DFT results

- triclinic C10H12Nd2O14 [P-1, triclinic]: r²SCAN+rVV10 shifted to the HSE06 gap index of refraction at 589 nm along a principal axis tilted 25° from a 1.62, refractive index at 589 nm in a direction 19° from the b axis 1.65, n at 589 nm along the indicatrix axis 28° from the crystallographic c axis 1.73
- tetragonal Mg6CdZnO8 [P4/mmm, tetragonal]: r²SCAN shifted to the HSE06 gap refractive index at 589 nm (E ⊥ c) 1.84, refractive index for 589 nm light polarised parallel to the c-axis 1.83
- hexagonal CsTlY2Se4 [P-6m2, hexagonal]: r²SCAN+rVV10 shifted to the HSE06 gap refractive index at 589 nm (E ⊥ c) 2.67, refractive index for 589 nm light polarised parallel to the c-axis 2.70
- monoclinic MnBrCl2 [C2/m, monoclinic]: r²SCAN+U+rVV10 shifted to the HSE06 gap index of refraction at 589 nm along a principal axis tilted 40° from a 2.01, n at 589 nm along the indicatrix axis 47° from the crystallographic c axis 2.75, nb(589 nm) 3.08